double perovskite Cs2AgAsCl6 (Fm-3m) was studied in hybrid DFT (HSE06), where its computed band gap equals 2.06 eV.
NH4LiSO4 (Pna21) was studied in hybrid DFT (HSE06), where its computed band gap equals 7.17 eV.